First-principles data

Crystal	Space group	System	Theory	Remark	Result
ZrSiO4	I41/amd	interstitial Ti	r2SCAN with HSE06 band edges	a lower state may be missing; the carriers may be the host's own; a charge may not be stable	lowest stable charge state q -2 e
ferroelectric orthorhombic HfO2	-	substitutional carbon on the oxygen site adjacent to substitutional carbon on the oxygen site, charge +1, spin 1/2, on the O site with 4 Hf at a mean 2.18 Å and the O site with 4 Hf at a mean 2.18 Å, about C1 symmetry, nucleus: O with 4 Hf at 2.12 to 2.26 Å, 2.82 Å from the atom with the most spin	HSE06	the electron may be partly the host's own	¹⁷O isotropic hyperfine coupling constant -6.69 MHz; uniaxial hyperfine constant b of the oxygen-17 nucleus (A∥ = a + 2b) -2.32 MHz; e²qQ/h for ¹⁷O -1.57 MHz; nuclear quadrupole coupling asymmetry η 0.46; local spin population from Voronoi analysis 0.018 electrons; s-orbital spin population in the atom's PAW sphere 0.001 electrons
4H-SiC	-	substitutional sulfur on the carbon site adjacent to nitrogen in an interstitial position, 4H polytype, charge -1, on the C site with 4 Si at 1.88 to 1.90 Å, atom: Si with 1 N at 1.76 Å, 3 C at 1.89 to 1.96 Å and 1 S at 2.27 Å, 1.8 Å from the defect	r2SCAN ΔSCF	such values missed their lab check; the frozen core may make Si's shifts 10 to 20% too large	Si 2p XPS chemical shift vs. the equivalent site in the defect-free crystal -0.38 eV; Si 2p binding energy minus its site-averaged value in the defect-free lattice -0.40 eV; Si 2p initial-state CLS vs. the equivalent site in defect-free bulk -0.30 eV; screening contribution to the Si 2p binding-energy shift with respect to the corresponding site in the pristine crystal -0.08 eV
clean tetragonal W2N(001) with the β-Mo2N structure	-	ordered monolayer of the amine C12H27N (R-NH2 → RNH2*, R = dodecyl), 5.46 molecules/nm², 1 per cell	rev-vdW-DF2	-	number of gauche defects in the chains 0 per cell; average number of bonds to the surface 1 per molecule; N(molecule)–W(surface) bond length 2.26 angstrom
an extra B atom in amorphous TiB2	-	relaxed from the largest voids, mean over sites	r²SCAN	this method missed its lab check; a learned potential made the glass; the glass settled further at some sites; single hops understate the barrier to diffusion	minimum single-hop barrier 1.24 eV; E_sol(TS) of the lowest-barrier hop, ref. bulk B 0.96 eV
elementary step Si2H6* → SiH3SiH2* + H* on the Si termination of tetragonal MoSi2(112) at 5.6 nm⁻² I precoverage	-	1.24 nm² surface supercell	r2SCAN+rVV10//rev-vdW-DF2	the same calculation in rev-vdW-DF2 missed its lab check on clean surfaces' barriers; the surface itself rearranges; the layer rearranges into a higher form than its reference, and a lower one may exist; the barrier may be far too high, as the path may not begin at the reactant's lowest pose; the search may have missed a lower arrangement of the layer	reverse reaction barrier with respect to separately adsorbed products 1.01 eV
surface reaction SiI2OH_ads → SiI2_ads + OH_ads on Mo5Si3(110), Si termination	-	-	r2SCAN+rVV10//rev-vdW-DF2	not checked against measurements	energy change of the surface reaction, each species adsorbed on its own -0.11 eV
Si	-	substitutional gold dopant adjacent to a substitutional tellurium dopant, charge 0, spin 1/2, about Cs symmetry, nucleus: Si with 4 Si at 2.36 to 2.37 Å, 3.81 Å from the atom with the most spin, mean of 2 alike	HSE06	the isotropic part lacks core polarization	²⁹Si principal hyperfine coupling constant (smallest in magnitude) -17.5 MHz; middle principal silicon-29 HFC value by magnitude -19.1 MHz; ²⁹Si HF tensor principal value A_ii (largest in magnitude) -30.1 MHz
InP	-	substitutional boron on the indium site adjacent to hydrogen in an interstitial position, charge 0, spin 1/2, about C3v symmetry, nucleus: P with 4 In at 2.55 to 2.56 Å, 4.02 Å from the atom with the most spin, mean of 3 alike	HSE06	this charge is never the stable one; the isotropic part lacks core polarization	isotropic ³¹P hyperfine coupling constant 36.3 MHz; ³¹P dipolar HFC A_dip (A∥ = A_iso + 2A_dip) 8.11 MHz
HMe-amd adsorbed on Al-terminated NiAl(100)	-	HMe-amd: N,N'-dimethylacetamidine	detailed balance with unit sticking on optB88-vdW//rev-vdW-DF2	the same calculation in rev-vdW-DF2 missed its lab check on binding energies	log₁₀ of the desorption rate coefficient in s⁻¹ at 200 °C -14.1; log₁₀ of the desorption rate coefficient in s⁻¹ at 300 °C -8.1; log₁₀ of the desorption rate coefficient in s⁻¹ at 400 °C -4.0
HfO2 (polar orthorhombic, No. 29) doped with La and Ta on 6.25% and 6.25% of the cation sites respectively	-	(001) film, equibiaxial strain 0%, one SQS realization, cell contents Hf28La2Ta2O64	r2SCAN+rVV10	-	d_mean(La), bond length 2.368 angstrom
Si2CN4	Aea2, No. 41	substitutional silver on the silicon site	DD-RSH-CAM	-	d_min(Ag–N), q = -1 2.05 angstrom; Δr(Ag) from the lattice site, q = -1 0.70 angstrom; d_min(Ag–N), q = -2 2.03 angstrom; Δr(Ag) from the lattice site, q = -2 0.62 angstrom; d_min(Ag–N), q = -3 2.20 angstrom; Δr(Ag) from the lattice site, q = -3 0.75 angstrom
cubic Y2O3	-	substitutional aluminum on the yttrium site adjacent to substitutional hafnium on the yttrium site, minimum-energy configuration at every charge state	HSE06	the supercell may bias an open shell's anisotropy; unreliable, as a carrier is only weakly bound; not checked against measurements	(0/-1) charge transition level above the VBM at -1.5% hydrostatic volume change 5.551 eV; (0/-1) charge transition level above the VBM at +1.5% hydrostatic volume change 5.197 eV; ε(0/-1) − E_VBM at -2% (001) biaxial strain, lowest-energy orientation 5.522 eV; ε(0/-1) − E_VBM at +2% (001) biaxial strain, lowest-energy orientation 4.994 eV; (0/-1) charge transition level above the VBM at -1% strain under uniaxial stress along [110], most favorable defect orientation 5.405 eV; (0/-1) charge transition level above the VBM at +1% strain under uniaxial stress along [110], most favorable defect orientation 5.340 eV
hydroxylated hexagonal La2O3(0001) with a surface OH concentration of 10.0 × 10¹⁴ cm⁻²	-	reaction O-H* + O-TiCl3* → (O)2TiCl2* + HCl (later ligand exchange; following O-H* + TiCl4 → O-TiCl3* + HCl; the grafted Ti is bonded to one O and two OH of the surface), surface cell area 1.20 nm²	RPBE//r2SCAN+rVV10	not checked against measurements	net reaction energy to the desorbed, separated products 0.64 eV
Cu-doped ZnTe (F-43m, 5.6×10²⁰ cm⁻³, 3.12% of Zn sites substituted)	-	non-SOC calculation, ordered array of charge-neutral dopants, undoped r2SCAN+rVV10 cell parameters	LAK on r2SCAN geometries	the same calculation in HSE06 missed its lab check	absorption-edge blueshift 0.147 eV; free-hole optical mass m_opt 0.577 m_0; unscreened plasma frequency 1.15 eV
the fourth transition state in the aqueous oxidation of the Si-Si bond of SiF3-SiF3 (a cluster model of silicon) by H2O2	-	3 further explicit waters, etchant at 1 mol/L, multistep oxidation; at this point: Si-O forms and H transfer	ωB97M-V/SMD//B3LYP-D4	-	WBI of the Si–Si bond to the leaving group 0.80; IAO charge on the central Si atom 1.61 e; intrinsic atomic orbital (IAO) charge of the departing silicon 1.55 e; Wiberg bond index of the forming Si–O bond 0.12
reaction PtCl2(CO)2* → PtCl(CO)2* + Cl* on Si-terminated PtSi(011) (axes b < a < c) precovered with 5.7 Cl per nm²	-	1.58 nm² surface supercell	harmonic transition-state theory on r2SCAN+rVV10//rev-vdW-DF2	the same calculation in rev-vdW-DF2 missed its lab check on clean surfaces' barriers; the saddle has no imaginary mode on a rigid slab; the surface itself rearranges; the saddle is mainly another motion than the bond's breaking; may be too fast, as any rise to the separated fragments isn't counted	log10 of the forward rate constant in s⁻¹ at 200 °C -6.1; log10 of the forward rate constant in s⁻¹ at 300 °C -3.1; log10 of the forward rate constant in s⁻¹ at 400 °C -1.1; log10 of the reactive sticking probability at 300 °C, assuming no blocking by the layer -16.0
Ge(111) capped by a monolayer of H, one on each topmost Ge	-	etch step I(g) → I (on the site's own Ge), with none of the surface's bonds parted (the first reaction of I• near the Ge-Ge back bond of (*Ge)3GeI), surface unit cell of 1.25 nm²	r2SCAN+rVV10	its electronic state is in doubt; the product is barely a minimum	length of the newly formed Ge-I bond in the product 2.89 angstrom
NbN	Fm-3m, No. 225	[110] compression with full transverse and shear relaxation	r²SCAN	in r2SCAN the structure is unstable, or nearly so, even before it's strained	Young's modulus E in the linear elastic regime 223 GPa
a bilayer of ZrSSe (S-Zr-Se from the bottom) in AbC BcA stacking	-	sites lettered from the bottom, anions in capitals	optB86b-vdW	not checked against measurements	calculated bandgap energy 0.48 eV
decomposition of adsorbed Ti(CH3)Cl2 to adsorbed TiCl2 and adsorbed CH3 on N/Ti-terminated TiN(100)	-	-	harmonic transition-state theory on optB88-vdW//rev-vdW-DF2	the same calculation in rev-vdW-DF2 missed its lab check on barriers	log10 of the forward rate constant in s⁻¹ at 200 °C 0.1; log10 of the forward rate constant in s⁻¹ at 300 °C 2.2; log10 of the forward rate constant in s⁻¹ at 400 °C 3.8; log10 of the site-normalized backward rate constant in s⁻¹ at unit coverages, 300 °C 6.8
Nb/1T-SnS2 monolayer with one upper-face S monovacancy (one Nb atom, no substrate)	-	adsorbed state for incidence from below	r2SCAN+rVV10	this method missed its lab check	height above the mid-plane of the sheet -2.20 angstrom
amorphous SiO_x (x = 1.75) in a supercell of composition Si40O70	-	one NH3 molecule	rev-vdW-DF2 on r2SCAN+rVV10 geometries	not checked against measurements; the glass is a bond-switching model; in some cells a lower path may be missing	5-cell median of the bottleneck energy on the easiest permeation path through the glass, relative to the permeant in vacuum 0.53 eV; median diffusion activation energy E_D (5 cells, maximum along the most favourable pathway through the glass, measured from the most stable site) 1.16 eV
gas-phase dissociative ionization e⁻ + NiH(iPr-amd) → Ni(iPr-amd)⁺ + H + 2 e⁻	-	iPr-amd: N,N'-diisopropylacetamidinato	ωB97M-V//ωB97X-D3(BJ)	not checked against measurements	thermochemical reaction threshold ΔE(0 K) 8.90 eV
interstitial Sn in amorphous La2O3	-	midgap Fermi level	DD-PBE0 on r2SCAN geometries	not checked against measurements; a learned potential made the glass; this method may prefer other sites	equilibrium charge state 2 e
α-cristobalite SiO2(101) surface with 4.9 single silanol groups/nm²	-	reaction O-Sn(tBu)(NMe2)2* + H2O → O-Sn(tBu)(NMe2)(OH)* + HNMe2 (co-reactant's ligand exchange; following O-H* + Sn(tBu)(NMe2)3 → O-Sn(tBu)(NMe2)2* + HNMe2; the grafted Sn is bonded to one O of the surface), 1.63 nm² surface cell	HSE06-D3(BJ)//r2SCAN+rVV10	r2SCAN+rVV10 missed its lab check on barriers	barrier height ΔE‡ referenced to the adsorbed reactant state 0.37 eV; relative energy of the TS (separated reactants = 0) -0.33 eV; reverse energy barrier from the product state before desorption 0.25 eV; overall E_a (max. rise from any state to a later state, incl. desorption) 0.67 eV
beta-Ga2O3	C2/m, No. 12	substitutional zirconium on the gallium site adjacent to an oxygen vacancy, occupying the Ga(6 O, mean 2.00 Å) and O(4 Ga, mean 2.01 Å) sites, net magnetization 1 μB in charge state +2 and 0 μB in charge state +1, metastable configuration in charge states +2 and +1	DD-r2SCAN	one charge is never the lowest (negative U); the pair isn't bound at some charges; the host also self-traps holes; such barriers missed their lab check, and real ones can be far lower	classical barrier for hole capture at charge state +1 (configuration-coordinate diagram) 0.80 eV; Marcus barrier for hole capture in charge state +1 0.65 eV
θ-TaN(0001), with a full layer of NH in the places of the next N	-	band of the symmetric Ta-N stretch of NH bonded to three Ta (mixed with the skeletal bend at NH bonded to three Ta; 11 modes per cell), 0.9 nm² supercell	rev-vdW-DF2	an idealized termination	mean bond distance of the stretching bonds 2.100 angstrom
clean AlN(000-1) 2x2, Al adatom model	-	reaction Al(CH3)3(g) → Al(CH3)2* + CH3* (dissociative adsorption; Al(CH3)2 goes to the N rest atom and CH3 to the Al adatom) at an adatom and the nearest rest atom (bare Al and bare N), surface cell area 1.00 nm²	ωB97M-V//r2SCAN+rVV10	not checked against measurements	pre-reaction adsorption energy, negative when bound -3.67 eV
Mo	Im-3m, No. 229	substitutional Ti-P pair (both on Mo sites), periodic simulation cell of 108 sites	RPBE on rescaled r2SCAN geometries	the same calculation in r2SCAN missed its lab check on indium's pairs in Cu and Ag	binding energy (most stable structure identified, positive for attraction and negative for repulsion) 0.013 eV
free-standing (101) slab of polar orthorhombic (Pca21) ZrO2 with 5 cation layers	-	bulk polarization along c, pristine surfaces	r2SCAN+rVV10	the same calculation in HSE06 missed its lab check; it may have no barrier to the lower form; only metastable; the k-mesh can miss a band edge	ionisation potential from the bulk valence band maximum at the positively polarised face 5.79 eV; ionisation energy I from bulk E_v at the surface with negative bound charge 7.18 eV
GaN (10-10) slab, F-capped at every top Ga and H-capped at every top N, with 1.0 HF/nm² adsorbed	-	surface unit cell of 0.99 nm²	HSE06//r2SCAN+rVV10	-	shift of the vacuum level from the unmodified surface, relative to the potential deep in the slab 0.07 eV